Computed values

Within r2SCAN, hexagonal Al3 Ni2 Y1 (space group P6/mmm) is found to have a permittivity at 633 nm (ε1) of 3.2 and a permittivity at 633 nm (ε2) of 14.
Within r2SCAN, Ti2Mn2Sn (space group Cmmm) is found to have a formation energy of -0.07 eV per atom.
Within r2SCAN, tetragonal Cu1 Ga3 Ir4 La2 (space group P-4m2) is found to have an absorption of a small sphere in water (400 to 700 nm) of 14 μm²/μm³ and an absorption of a small sphere in water (700 to 1350 nm) of 4.7 μm²/μm³.
Within r2SCAN+U, cubic Ca1 O12 Pu3 Tl4 (space group Im-3m) is found to have a calculated band gap of 0.99 eV.